{"formula": "LiAgB2C2", "sg": "P-3m1", "xc": "MACE-MPA-0 (machine-learned potential)", "E_form [eV per atom]": -0.01}
{"formula": "indium selenide (In6Se)", "sg": "R-3m, rhombohedral", "xc": "PBEsol", "E_form [eV per atom]": 0.06}
{"formula": "Sc2CN", "sg": "R-3m, rhombohedral", "xc": "PBE", "E_form [eV per atom]": -1.03}
{"formula": "PtCu2Al3 intermetallic", "sg": "Fmm2, orthorhombic", "xc": "PBEsol", "E_form [eV per atom]": -0.33}
{"formula": "cesium rubidium tin chloride (CsRbSn2Cl6)", "sg": "P4/mmm, tetragonal", "xc": "PET-OMAD-S+D3(BJ) (machine-learned potential)", "E_form [eV per atom]": -1.54}
{"formula": "ordered PdGe0.5Si0.5", "sg": "P21/m, monoclinic", "xc": "rSCAN", "remark": "doubtful: it includes the strain energy of another functional's geometry", "E_form [eV per atom]": -0.46}
{"formula": "indium gallium phosphide (In2GaP3)", "sg": "Cmc21, orthorhombic", "xc": "PBE", "E_form [eV per atom]": -0.28}
{"formula": "LiCuB2Si2", "sg": "P-3m1, trigonal", "xc": "PBE", "E_form [eV per atom]": 0.15}